Compound & Space group & Case & Method & Remark & Result \\
\hline
Al$_{3}$InSe$_{4}$ & Pm$\bar{3}$m & +1.6% strain applied along the [110] axis & hybrid DFT (HSE06) & without LO-TO splitting & highest zone-center phonon frequency 188 cm⁻¹ \\
Pd$_{4}$In$_{3}$GaSn$_{4}$ & P$\bar{4}$3m & - & DFT-PBEsol & - & bulk modulus 93 GPa \\